DFT results

cobalt disilicide in Fm-3m, no. 225, Au dopant on a Si site, chemical potentials bounded by the elemental phases or spontaneous vacancy formation, competing compounds not considered
functional: DFT (r2SCAN)
remark: not checked against measurements
Au impurity formation energy in the Co-rich limit, referenced to bulk Au: 1.71 eV
Au impurity formation energy in the Si-rich limit, referenced to bulk Au: 2.33 eV

amorphous InGaZnO4 of low density (5.24 g/cm³), O atom (bonded to 1 In and 2 Ga at 1.84 to 2.10 Å), defect-free, quenched sample 5
functional: LAK on r²SCAN geometries
remark: such values missed their lab check; a learned potential made the glass
¹⁷O quadrupole coupling constant (C_Q): 4.93 MHz

a-SiCN:H with 39 at.% H (modeled as Si36N22C28H54), one Kr atom, at the saddle point of the hop through one cell's limiting aperture, centered 1.69 Å from the closest atom of the undeformed glass, nearest contact Kr–H 2.72 Å
functional: r²SCAN+rVV10
remark: the glass is a bond-switching model
maximum guest harmonic frequency in the frozen-host approximation: 100 cm^-1
2nd highest guest harmonic frequency in the frozen-host approximation: 60 cm^-1

a 4-atom Mo cluster on bare AlN(10-10), unreacted with the surface
functional: DFT-PBEsol
remark: the same calculation in r2SCAN+rVV10 missed its lab check; the flat form isn't level
energy of the heaped or upright form less the flat-lying form: 0.64 eV

gas-phase dissociative ionization e⁻ + AlMe3(OH2) → AlMe3⁺ + H2O + 2 e⁻
functional: B2GP-PLYP-D3(BJ)//ωB97X-D3(BJ)
remark: not checked against measurements
thermochemical threshold Eth(0 K): 9.48 eV

IrSi in Pnma, 0.2 at.% excess Ir
functional: PBEsol + dilute-defect thermodynamics
remark: the same calculation in r2SCAN missed its lab check on diffusion in compounds; the perfect crystal would probably distort at 0 K; the crystal distorts easily, so it may depend on the cell; may not be converged with the cell's size
c-axis effective activation energy for diffusion mediated by Si interstitials at 300 °C, E_f + Em: 4.40 eV

first transition state in the aqueous cleavage of the B-O bond of B(OH)2-OSi(OH)3 (a cluster model of borosilicate glass) by HO2⁻ (keeping its O-O bond), 3 further explicit waters, etchant at 1 mol/L, associative path; at this point: B-O forms
functional: B3LYP-D4/C-PCM
internuclear distance of the scissile B–O bond to the leaving group: 1.391 Å
magnitude of the imaginary wavenumber: 158 cm^-1
internuclear distance of the nascent B–O bond: 2.247 Å
angle θ between the incipient bond and the bond to the leaving group (LG): 95 °

Si(OEt)4 adsorbed on hydroxylated monoclinic HfO2(-111), with 2.3 terminal OH and 2.3 bridging OH per nm², coverage 0.76 per nm², intact
functional: r²SCAN+rVV10
remark: not checked against measurements
ΔE_ads (negative means binding): -2.64 eV

aqueous cleavage of the Ga-O bond of Ga(OH)2(H2O)-OSi(OH)3 (a cluster model of a silicate of Ga) by water, pure-water hydrolysis, 3 explicit water molecules added
functional: PBE0-D3(BJ)/SMD//B3LYP-D4
remark: this method missed its lab check; the change with temperature is unreliable; rough, as its top isn't a saddle; the metal has fewer neighbors than in many solids, so may react far more easily than its film; the metal may hold too few waters; ωB97M-V's barriers on metals are below measured ones; forms with a further bridge, which can be much lower, were left out
log₁₀(k_TST/s⁻¹) per bond (pure H₂O, 80 °C): 8.0
log₁₀(k_TST/s⁻¹) per bond (pure H₂O, 160 °C): 8.8

diamond cubic Si in Fd-3m, interstitial H next to interstitial O, in its lowest form at each charge
functional: hybrid DFT (HSE06)
minimum eigenvalue of the elastic dipole tensor P(q = +1), electron chemical potential at the VBM (positive for a defect that expands the host): 6.0 eV
middle eigenvalue of the elastic dipole tensor, charge state +1, EF at the valence band maximum (positive for lattice expansion): 8.1 eV
largest principal value of the elastic dipole tensor in charge state +1 with the Fermi level at the VBM (positive for lattice expansion): 17.0 eV

amorphous multicomponent oxide with In, Ga and Zn cations in a mole ratio of 2:1:1, O atom (bonded to 4 In; 3.04 Å from the defect) at interstitial H (charge -1; as a hydroxyl; nearest metals In at 2.4 Å, In at 2.6 Å, Zn at 2.6 Å, In at 2.6 Å and In at 3.3 Å)
functional: DFT (r2SCAN)
remark: such values missed their lab check; a learned potential made the glass; it may ionize in a larger cell; metals trap two of the electrons, and in HSE06 such forms are almost never as stable as charge +1
¹⁷O quadrupole coupling constant (C_Q): -2.67 MHz
EFG asymmetry parameter η: 0.59

Cl/RuAl(110) adlayer system with atomic Cl on the mixed Al/Ru termination, 1.01 nm² of surface per periodic cell
functional: rev-vdW-DF2
remark: not checked against measurements; at best metastable in rev-vdW-DF2; a forced packing, past saturation; lies above a mixture of thinner and denser layers in rev-vdW-DF2
E_f per adsorbate at 12.8 nm⁻² (average, referenced to Cl2(g)): -1.41 eV

bare Ir(111) slab, Cl atom (in Cl2In; bonded to In) of reacted InCl3 (split into Cl2In (on Ir) and Cl (on Ir)), coverage = 0.98/nm2
functional: r²SCAN on r²SCAN+rVV10 geometries
remark: other products may be lower
ground-state QTAIM charge of Cl: -0.54 e

Pt2B in P63/mmc, no. 194, r2SCAN-relaxed structure
functional: PBEsol + Boltzmann transport with a constant mean free path
remark: the same calculation in r2SCAN missed its lab check; the lattice has imaginary phonons at 295 K in one or more functionals
apparent carrier concentration from the magnitude of the mean Hall coefficient at 295 K: 5.61 ×10²² cm⁻³
μH(295 K) per nm of mean free path: 1.31 cm² V⁻¹ s⁻¹

gas-phase reaction SnF4(OH2) → SnF4 + H2O
functional: a collision-limit estimate on ωB97M(2)//PBE0-D3(BJ)
remark: not checked against measurements
maximum possible log10 k∞ at 200 °C, k∞ in s⁻¹: 8.9
maximum possible log10 k∞ at 300 °C, k∞ in s⁻¹: 10.2
maximum possible log10 k∞ at 400 °C, k∞ in s⁻¹: 11.1

Mo(NH)F2_ads → MoF2_ads + NH_ads on Mo2N(001) (β phase, Mo/N surface termination)
functional: RPBE//rev-vdW-DF2
remark: this method puts whole depositions too far uphill
reaction energy E_rxn, non-interacting separate adsorbates: 0.41 eV

amorphous multicomponent oxide with In, Ga and Zn cations in a mole ratio of 3:1:2, Zn atom (neighbours O at 1.86, 1.91 and 1.97 Å; nearest metal Zn at 2.72 Å; 2.33 Å from the defect) at an O vacancy (charge +2; the missing O was bonded to 1 In, 1 Ga and 2 Zn; nearest metals Zn at 2.0 Å, Zn at 2.3 Å, In at 2.6 Å, Ga at 2.6 Å and In at 3.3 Å)
functional: LAK ΔSCF on r²SCAN geometries
remark: not checked against measurements; a learned potential made the glass; without the cell's charged background, about 0.2 eV higher per unit of positive charge
XPS chemical shift ΔEb of the Zn 2p level relative to its mean in the defect-free film: 0.97 eV

the reaction SiH4* + I* → SiH3* + HI* on Si-terminated ZrSi2(021) (axes c < a < b)
functional: harmonic transition-state theory on RPBE//rev-vdW-DF2
base-10 logarithm of the per-site forward rate constant in s⁻¹ at 200 °C and unit coverages: -5.3
base-10 logarithm of the per-site forward rate constant in s⁻¹ at 300 °C and unit coverages: -2.4
base-10 logarithm of the per-site forward rate constant in s⁻¹ at 400 °C and unit coverages: -0.3
log₁₀(k_−1/s⁻¹), reverse step, per site with θ = 1 for each reacting adsorbate, T = 300 °C: 3.1

F⁻ + V channel in DEA to gaseous VF
functional: ωB97M-V//ωB97X-D3(BJ)
remark: not checked against measurements; a ground state's spin is unsure
thermochemical threshold Eth(0 K): 2.22 eV

an isolated pair of neutral Ar and Ta atoms, lowest electronic state found, head-on collision, by centre-of-mass energy
functional: scalar-relativistic LDA
remark: not checked against measurements
minimum internuclear distance at a collision energy of 300 eV: 0.830 Å
minimum internuclear distance at a collision energy of 1000 eV: 0.594 Å
minimum internuclear distance at a collision energy of 3000 eV: 0.4216 Å

the reaction AlCl3* → AlCl2* + Cl* on Rh(211)
functional: harmonic transition-state theory on RPBE//rev-vdW-DF2
remark: it probably has a faster way to split
log₁₀ of the forward rate constant kf (s⁻¹) at 200 °C: 12.2
log₁₀ of the forward rate constant kf (s⁻¹) at 300 °C: 12.2
log₁₀ of the forward rate constant kf (s⁻¹) at 400 °C: 12.3
log₁₀(k_−1/s⁻¹), reverse step, per site with θ = 1 for each reacting adsorbate, T = 300 °C: 8.2
log₁₀ of the surface reaction probability per collision from the gas phase at 300 °C: 0.0

perovskite-type BaTiO3 in which calcium replaces 6 of the barium atoms in 8 formula units, one special quasirandom structure, stress-free, space group P42mc
functional: DFT-PBEsol
remark: not checked against measurements
min. optical phonon freq. at Γ (40 atoms/cell, no NAC): 74 cm^-1
highest long-wavelength optical phonon frequency (40-atom cell, no longitudinal-transverse splitting): 808 cm^-1

Ru(0001), with a full layer of H in fcc hollows, Hf atom (in C11H24HfN3, which has no bond to the surface; bonded to 3 N and 5 C) of reacted HfCp(NMe2)3 (turned into C11H24HfN3 (with H from the slab, with no bond to the surface)), coverage 0.99 per nm²
functional: r²SCAN ΔSCF on r²SCAN+rVV10 geometries
remark: its lab check passed, but had no case like this; its calibration, in a metal, may not carry over; other products may be lower; the hole is probably overscreened in this small cell; a charge-transfer final state, so the main line may lie higher; less sure for a transition metal in a compound
Hf 4f7/2 core-level binding energy (CLBE, Fermi-level reference, aligned to one measured peak): 16.58 eV

HCl* + O* → OH* + Cl* on the aluminum-terminated (110) surface of Al3Ta
functional: r²SCAN+rVV10//rev-vdW-DF2
remark: not checked against measurements
reaction energy E_rxn, non-interacting separate adsorbates: -1.32 eV

amorphous Al2O3 on an amorphous In3GaZn2O8 substrate, O atom (bonded to 2 Al at 1.69 to 1.70 Å with an angle of 136°; 3.7 Å from the defect's centre; 1.9 Å into the amorphous Al2O3 from the interface) at an O vacancy (charge +2; 4.2 Å into the amorphous Al2O3 from the interface) in a stack
functional: PBEsol ΔSCF on HSE06 geometries
remark: atoms' shifts narrowly missed their lab check; one small model of the interface; includes a wider rearrangement of the stack; includes this model's interface dipole
ΔBE(O 1s) vs. the interior mean of defect-free amorphous In3GaZn2O8: -0.07 eV
initial-state O 1s CLS vs. the mean line of the defect-free a-In3GaZn2O8 interior: -1.30 eV
O 1s final-state shift, referenced to the mean peak position in the interior of the pristine amorphous In3GaZn2O8: 1.23 eV

S-loss channel forming OsS⁻ in DEA to gaseous OsS2
functional: r²SCAN-D4//ωB97X-D3(BJ)
remark: not checked against measurements
thermochemical threshold Eth(0 K): 2.95 eV

amorphous Al2O3 with a surface fluorine density of 7.2 nm⁻², surface O atom (bonded to 2 Al, and to Hf of the adsorbate; 2.1 Å below the adsorbate-free surface's top heavy atom) beside intact adsorbed HfCl4, coverage = 0.90/nm2
functional: r²SCAN+rVV10
remark: one small patch, and a learned potential made the glass; the surface is metastable, as it has a lower form; at best metastable, as a reacted form is lower
O-Al bond length (min): 1.74 Å
largest bonded O–Al distance: 1.75 Å
substrate–adsorbate bond distance d(O–Hf): 2.33 Å

SiO2(101) (α-cristobalite, 4.9 single SiOH/nm²), HfCl4 adsorbed, cell footprint 1.63 nm²
functional: ωB97M-V//r²SCAN+rVV10
remark: not checked against measurements
adsorption energy of the intact molecule, negative when bound: -1.25 eV

amorphous AlOF, reaction Al* + F* + SiH4(g) → AlH* + SiH3F(g) at a top Al atom (originally bonded to 4 F and 2 O), in a rebuilt form of the surface, 1.39 nm² cell
functional: RPBE//r²SCAN+rVV10
remark: not checked against measurements; one site of one small amorphous model
reaction energy for uptake of the ligand: 0.74 eV

cleavage of the Si–H bond in the SiGeSn cluster model Si(SiH3)(SnH3)(OH)-H by aqueous F⁻, 3 further explicit waters, etchant at 1 mol/L
functional: LC-ωPBE-D3(BJ)/SMD//B3LYP-D4
remark: this method missed its lab check
Gibbs free energy of the reactant complex relative to the separated reactants at 25 °C: 23.8 kJ/mol
Gibbs free energy of the product complex relative to the separated reactants at 25 °C: -28.5 kJ/mol

zirconium monoarsenide in Fm-3m, no. 225, r2SCAN-relaxed structure
functional: r²SCAN+SOC
remark: the lattice has imaginary phonons at 295 K in one or more functionals
ρ₀λ product (constant mean free path approximation): 10.3 ×10⁻¹⁶ Ω m²

isolated neutral Ca–W atom pair, different orbitals for different spins, lowest state found
functional: scalar-relativistic ωB97M-V
remark: unlike r2SCAN's
Nα − Nβ at R = 1.4 Å: 2
Nα − Nβ at R = 1.5 Å: 2
Nα − Nβ at R = 1.6 Å: 2
Nα − Nβ at R = 1.8 Å: 2